{"formula": "Nd₂CoSb₄", "sg": "P4̄m2", "xc": "r²SCAN+rVV10", "bulk modulus B [GPa]": 70}